Simulation summary

transition-state theory on r2SCAN+rVV10 run on clean (110) surface of tungsten, reaction Mo(PhEt)2 → C16H19Mo* + H* (by C-H scission; Mo(PhEt)2 = bis(ethylbenzene)molybdenum), at a gas pressure of 10 Pa, in a 1.13 nm² simulation cell (remark: this method missed its lab check on sticking probabilities; a lower, reacted state exists; a structure isn't fully relaxed; assumes that the H is carried off; crowded by its periodic images; the adsorbed molecule has a nearly broken bond) finished: log10 of the net rate per site in s⁻¹ at 150 °C, for this reaction in the absence of competing ones = 3.9, log10 of the net rate per site in s⁻¹ at 250 °C, for this reaction in the absence of competing ones = 4.1, log10 of the net rate per site in s⁻¹ at 350 °C, for this reaction in the absence of competing ones = 4.1, log10 of the net rate per site in s⁻¹ at 450 °C, for this reaction in the absence of competing ones = 4.0
transition-state theory on optB88-vdW//r2SCAN+rVV10 run on clean (0001) surface of ruthenium, reaction HfCp(NMe2)3 → C11H22HfN3* + H* (by C-H scission; HfCp(NMe2)3 = (cyclopentadienyl)tris(dimethylamido)hafnium) at a full inhibitor layer of butylamine (bound by BuNH2 → C4H10N* + ½ H2; 2.5 per nm²), at a gas pressure of 10 Pa, in a 1.57 nm² simulation cell (remark: not checked against measurements; assumes that the H is carried off; the inhibitors move aside, over an unknown barrier; with estimated vibrations) finished: log10 of the net rate per site in s⁻¹ at 150 °C, for this reaction in the absence of competing ones = -9.5, log10 of the net rate per site in s⁻¹ at 250 °C, for this reaction in the absence of competing ones = -9.0, log10 of the net rate per site in s⁻¹ at 350 °C, for this reaction in the absence of competing ones = -8.7
transition-state theory on rev-vdW-DF2//r2SCAN+rVV10 run on bare Mo(110), reaction C4H7O* → C3H7* + CO* at a full inhibitor layer of butanoic acid (bound by nPrCOOH → C4H7O* + O* + ½ H2; 3.9 per nm²), 1.54 nm² cell (remark: r2SCAN+rVV10 missed its lab check on layers' densities and losses; faster ways of decomposing weren't searched; the product can fall back, so it assumes a further step that takes 1 s; the products may lie far above their lowest places) finished: log10 of the net rate per site in s⁻¹ at 150 °C, for this reaction in the absence of competing ones = -16.1, log10 of the net rate per site in s⁻¹ at 250 °C, for this reaction in the absence of competing ones = -13.0, log10 of the net rate per site in s⁻¹ at 350 °C, for this reaction in the absence of competing ones = -10.9, log10 of the net rate per site in s⁻¹ at 450 °C, for this reaction in the absence of competing ones = -9.4
transition-state theory on optB88-vdW//r2SCAN+rVV10 run on a-Al2O3 slab with 7.2 surface OH per nm², reaction Mo(C6H6)2 → Mo(C6H6)* + C6H6 at a full inhibitor layer of aniline (bound by aniline + OH* → C6H6N* + H2O; 4.5 per nm²), at a gas pressure of 10 Pa, in a 1.11 nm² simulation cell (remark: not checked against measurements; a structure isn't fully relaxed; a surface atom is drawn up, over an unknown barrier; from a constrained structure, not a true saddle; one patch of a glass that a learned potential made; the final products' energy is unknown; the slab has a lower form; with estimated vibrations) finished: log10 of the net rate per site in s⁻¹ at 150 °C, for this reaction in the absence of competing ones = -105.0, log10 of the net rate per site in s⁻¹ at 250 °C, for this reaction in the absence of competing ones = -84.7, log10 of the net rate per site in s⁻¹ at 350 °C, for this reaction in the absence of competing ones = -71.0
transition-state theory on r2SCAN+rVV10 run on a-HfO2 slab with 6.7 surface OH per nm², reaction OH* + Hthd → thd* + H2O (Hthd = 2,2,6,6-tetramethyl-3,5-heptanedione (enol)), at a gas pressure of 10 Pa, in a 2.39 nm² simulation cell (remark: this method missed its lab check on sticking probabilities; no saddle was found; one patch of a glass that a learned potential made; other bonds change too; with estimated vibrations) finished: log10 of the net rate per site in s⁻¹ at 150 °C, for this reaction in the absence of competing ones = 3.2, log10 of the net rate per site in s⁻¹ at 250 °C, for this reaction in the absence of competing ones = 4.2, log10 of the net rate per site in s⁻¹ at 350 °C, for this reaction in the absence of competing ones = 4.2, log10 of the net rate per site in s⁻¹ at 450 °C, for this reaction in the absence of competing ones = 4.1
transition-state theory on optB88-vdW//r2SCAN+rVV10 run on clean (111) surface of copper, reaction HfCp(NMe2)3 → C11H22HfN3* + H* (by C-H scission; HfCp(NMe2)3 = (cyclopentadienyl)tris(dimethylamido)hafnium) at a full inhibitor layer of acetic acid (bound by AcOH → C2H3O2* + ½ H2; 6.7 per nm²), at a gas pressure of 10 Pa, in a 1.48 nm² simulation cell (remark: not checked against measurements; a product has no bond to the surface, and might desorb; assumes that the H is carried off; the inhibitors move aside, over an unknown barrier; with estimated vibrations) finished: log10 of the net rate per site in s⁻¹ at 150 °C, for this reaction in the absence of competing ones = -20.8, log10 of the net rate per site in s⁻¹ at 250 °C, for this reaction in the absence of competing ones = -17.4, log10 of the net rate per site in s⁻¹ at 350 °C, for this reaction in the absence of competing ones = -15.0
transition-state theory on ωB97M-V//r2SCAN+rVV10 run on amorphous SiO2 dried to 1.4 free OH per nm², with strained Si atoms exposed, reaction MoOCl4 → MoOCl2* + Cl* + Cl* (in which further bonds part too, opening one of the surface's Si-O bonds), at a gas pressure of 10 Pa, in a 1.45 nm² simulation cell (remark: r2SCAN+rVV10 missed its lab check on sticking probabilities; a lower path may exist; one patch of a glass that a learned potential made; other bonds change too; the slab has a lower form; with estimated vibrations) finished: log10 of the net rate per site in s⁻¹ at 150 °C, for this reaction in the absence of competing ones = 4.2, log10 of the net rate per site in s⁻¹ at 250 °C, for this reaction in the absence of competing ones = 4.2, log10 of the net rate per site in s⁻¹ at 350 °C, for this reaction in the absence of competing ones = 4.1, log10 of the net rate per site in s⁻¹ at 450 °C, for this reaction in the absence of competing ones = 3.9
transition-state theory on optB88-vdW//r2SCAN+rVV10 run on a-Si3N4 with an areal density of 4.3 per nm² for NH2 and 4.3 per nm² for NH, reaction [CH3O3S]* + Ru(tmm)(CO)3 → [CH3O3S]Ru(tmm)(CO)2* + CO (Ru(tmm)(CO)3 = tricarbonyl(trimethylenemethane)ruthenium) at a full inhibitor layer of methanesulfonic acid (bound by MeSO3H + NH2* → CH3SO3* + NH3; 3.4 per nm²), less one molecule per cell,, at a gas pressure of 10 Pa, in a 1.16 nm² simulation cell (remark: not checked against measurements; an unconfirmed saddle; its edge-sharing tetrahedra may be unusually reactive; one patch of a glass that a learned potential made; the slab has a lower form; with estimated vibrations) finished: log10 of the net rate per site in s⁻¹ at 150 °C, for this reaction in the absence of competing ones = -13.3, log10 of the net rate per site in s⁻¹ at 250 °C, for this reaction in the absence of competing ones = -10.8, log10 of the net rate per site in s⁻¹ at 350 °C, for this reaction in the absence of competing ones = -9.1
transition-state theory on r2SCAN+rVV10 run on clean TiN(100), reaction iPrOH → OiPr* + H* (by O-H scission, with the H going to the surface's N; iPrOH = isopropanol), at a gas pressure of 10 Pa, in a 1.16 nm² simulation cell (remark: this method missed its lab check on sticking probabilities; its electronic state is in doubt; the product can fall back, so it assumes a further step that takes 1 s) finished: log10 of the net rate per site in s⁻¹ at 150 °C, for this reaction in the absence of competing ones = -2.3, log10 of the net rate per site in s⁻¹ at 250 °C, for this reaction in the absence of competing ones = -4.3, log10 of the net rate per site in s⁻¹ at 350 °C, for this reaction in the absence of competing ones = -5.6, log10 of the net rate per site in s⁻¹ at 450 °C, for this reaction in the absence of competing ones = -6.6
transition-state theory on optB88-vdW//r2SCAN+rVV10 run on bare C54-TiSi2(001), reaction HfCl4 → HfCl3* + Cl* at a full inhibitor layer of aniline (bound by aniline → C6H6N* + H*; 4.5 per nm²), 1.57 nm² cell, gas at 10 Pa (remark: not checked against measurements; from a constrained structure, not a true saddle; the inhibitors move aside, over an unknown barrier; the product can fall back, so it assumes a further step that takes 1 s; the slab has a lower form; the top may be a constrained point on the way into the layer; with estimated vibrations) finished: log10 of the net rate per site in s⁻¹ at 150 °C, for this reaction in the absence of competing ones = -32.8, log10 of the net rate per site in s⁻¹ at 250 °C, for this reaction in the absence of competing ones = -29.2, log10 of the net rate per site in s⁻¹ at 350 °C, for this reaction in the absence of competing ones = -26.7